Simulation summary

Crystal & Space group & Case & Theory & Remark & Enthalpy relative to the Pm$\bar{3}$m phase [meV per atom] \\
\hline
Te & P3$_1$21 & at 4 GPa & WC & doubtful: it includes the strain energy of another functional's geometry & -1.04 \\
SrZrO$_3$ & P4mm & at 5 GPa & LDA & doubtful: it includes the strain energy of another functional's geometry & -0.96 \\
SrSnO$_3$ & Imma & at 7.5 GPa & revPBE+D3(BJ) & doubtful: it includes the strain energy of another functional's geometry & -55.89 \\